Calculated properties

monoclinic EuNi3N3 (C2/c, no. 15) was studied in r2SCAN+rVV10, where its magnetic moment per atom equals 0.00 μB/atom.
Within DFT-r2SCAN, rhombohedral Sr7Ru2O12 (R32, no. 155) is found to have a maximum on-site magnetic moment of 1.51 μB, a volume magnetization μ_0M of 0.00 T and a lowest energy among non-FM spin configurations, referenced to FM of -15 meV per magnetic atom.